Computed values

Crystal & Symmetry & Theory & Calculated bandgap energy [eV] \\
\hline
ZnAl4As4Se & R3m & DD-RSH-CAM with spin-orbit coupling & 2.2 \\